Calculations on the band of the symmetric C-H stretch of CH3 bonded to Si (3 modes per cell) at the reacting site after the step Si-H* + SiMe3(NMe2) → Si-SiMe3* + HNMe2 on Si(100)-(2×1):H with one H bonded to each Si of every dimer (in-plane cell area of 1.2 nm²) with rev-vdW-DF2 (remark: the product may have lower forms) yield an average length of the bonds undergoing the stretching vibration of 1.103 Å.